* Si: the Si(001) surface with 2 P and 2 H added, structure 7165ab: PBEsol E_rel (start = 0) 1.15 eV